According to PBEsol ΔSCF on r²SCAN+rVV10 geometries, a C atom (in C8H8O2Ru; bonded to 2 H and 2 C; one of 2 alike) of the adsorbed product of the step Ru(chd)(CO)3 → Ru(chd)(CO)2* + CO (chd = 1,3-cyclohexadiene) on α-cristobalite SiO2 (101) with silanol number α_OH = 4.9 nm⁻² (single silanols) (coverage 0.61 per nm²) (remark: its lab check passed, but had no case like this; the product may have lower forms) has a C 1s core-level binding energy (CLBE, from the surface's pre-adsorption vacuum level, aligned to one measured peak) of 290.08 eV.